Calculated properties

Compound	Symmetry	Case	Theory	Remark	Result
surface reaction CHCCCHCCO_ads → CHCCCHC_ads + CO_ads over Ir(100)	-	-	rev-vdW-DF2	not checked against measurements	reaction energy for separately adsorbed reactants and products -0.36 eV
an O vacancy in amorphous In-Ga-Sn oxide (In:Ga:Sn = 1:1:1)	-	Fermi level at the conduction band minimum, against ½O2	HSE06 (relaxed in HSE06)	a learned potential made the glass; not checked against measurements; some of its traps are shallow in r2SCAN, and may ionise in a larger cell	standard deviation of the defect formation energy across sites (q = 0) 0.59 eV
SiC	No. 216	under a constant hydrostatic pressure of 4 GPa, in tension along [100], other stresses relaxed, stress and strain counted from the hydrostatic state	DFT-r2SCAN	-	volume change at 15% tensile strain 9.7 %; volume change at 17.5% tensile strain 11.8 %; volume change at 20% tensile strain 13.8 %; volume change at 22.5% tensile strain 16.2 %; volume change at 25% tensile strain 18.8 %; volume change at 27.5% tensile strain 21.5 %
gas-phase dissociative ionization e⁻ + ScCl3(NMe3) → ScCl3⁺ + NMe3 + 2 e⁻	-	-	PBE0-D3(BJ)//ωB97X-D3(BJ)	not checked against measurements	minimum energy thermochemically required for the reaction at 0 K 12.55 eV